Within PW6B95-D3(BJ)//ωB97X-D3(BJ), the reactant complex of the gas-phase reaction MoH2Cp2 + Si(NH2)(OSiH3)3 → MoH2(NH2)Cp + Si(OSiH3)3(cyclo[CHCHCHCHCH]) (singlet; second reactant: a molecular model of an amino group on oxide; surface modeled: silicon oxynitride) (remark: not checked against measurements) is found to have an enthalpy at 298 K relative to the separated reactants of -37.0 kJ/mol.

gaseous Fe(C16H23Si)2 (C16H23Si has SMILES CC(C)(C)c1c[c-]([Si](C)(C)C)c2ccccc12) (from the P21/c crystal, 4 f.u. per primitive cell, disorder replaced by an ordered model) was studied in rev-vdW-DF2, where its dipole moment equals 0.28 D and its mean Fe-C bond length equals 2.084 Å.

Within LAK on r²SCAN geometries, an In atom (neighbours O at 2.08, 2.15, 2.18, 2.18, 2.22 and 2.30 Å; nearest metal Zn at 2.93 Å; 4.99 Å from the defect) at an O vacancy holding one H (charge 0; as H on metal; the missing O was bonded to 2 In and 1 Ga; nearest metals In at 1.7 Å, Ga at 2.0 Å, In at 2.2 Å, Zn at 3.8 Å and In at 3.9 Å) in amorphous 2:1:1 indium-gallium-zinc oxide (remark: a learned potential made the glass; it may ionize in a larger cell; this form is never the stable one in HSE06) is found to have a net s spin on the atom (in its PAW sphere) of 0.001 electrons, a net p spin on the atom (in its PAW sphere) of 0.000 electrons and a net d spin on the atom (in its PAW sphere) of 0.000 electrons.

Within r²SCAN+rVV10, XeF$_{2}$/Si(100)-(2×1) with NH$_{2}$ and H on opposite ends of each dimer and every NH$_{2}$ on the same side of the row (undissociated, 0.85 molecules/nm²) (remark: at best metastable, as a reacted form is lower in r2SCAN+rVV10) is found to have a shortest hydrogen bond (N-H···F, from the surface's H to the acceptor) of 2.15 Å and a largest change in Xe-F bond length on adsorption of 0.013 Å.

a bilayer of SnSSe (Se-Sn-S from the bottom) on SnSSe (S-Sn-Se from the bottom) in AbC AbC stacking (anion positions in capital letters, lowest atomic plane first) was studied in rev-vdW-DF2 (remark: not checked against measurements; sensitive to the choice of valence shells), where its interlayer spacing between the facing atomic planes equals 3.008 Å.

an O vacancy with added 2 H near the interface of amorphous HfO2 on amorphous Al2O3 (0.1 Å into the amorphous Al2O3 from interface 1) was studied in HISS (remark: one site in one model; one charge is only metastable; the passivant doesn't stay bonded at the defect; the defect moves or rebonds away from this site; a nearby site is lower; a lower state of another sort isn't counted; its depth differs with its charge; the same calculation in HSE06 missed its lab check), where its transition level above valence band of amorphous HfO2 (+4/+3) equals 6.62 eV.

Within ωB97M-V/SMD//B3LYP-D4, the reaction of HF with Zr(OH)$_{3}$(OSiF$_{3}$) in water to give SiF$_{4}$ and Zr(OH)$_{4}$ (in pure water, 1 M undissociated molecules, continuum solvation only) (remark: checked against only a few measurements; the continuum hydrates HF too weakly) is found to have a Gibbs energy of reaction at 25 °C of 14.1 kJ/mol and an electronic energy of reaction of 28.3 kJ/mol.

a single Pd atom adsorbed on 4H-SiC(0001) whose top-layer Si atoms each carry one H was studied in HSE06+D3(BJ)//r²SCAN+rVV10 (remark: the same calculation in r2SCAN+rVV10 missed its lab check on metal adatoms), where its adsorption energy from the free atom (negative if bound) equals -2.430 eV.